According to GGA-PBEsol, the band of the O-H stretch of OH bonded to Hf (one mode per cell) at the reacting site after the step Hf-O-H* + AlMe3 → Hf-O-AlMe2* + CH4 (earlier: HfCl4 binds at O-H and loses Cl as HCl, then H2O replaces the grafted group's Cl with OH, releasing HCl (three times)) on OH-terminated α-cristobalite SiO2(101) with 4.9 single Si-OH groups per nm² (1.6 nm² supercell) (remark: not checked against measurements; the product may have lower forms) has an IR band intensity per simulation cell (electric field along the surface normal) of 37 km/mol.